{"formula": "grain-boundary H in fcc Cu (Σ13 symmetric tilt, plane (320), axis [001])", "case": "1.45 solute atoms per nm²", "xc": "RPBE", "remark": "the same calculation in r2SCAN missed its lab check", "solute segregation energy from its most stable site in bulk Cu to the most favourable segregation site (negative for exothermic segregation) [eV]": -0.19}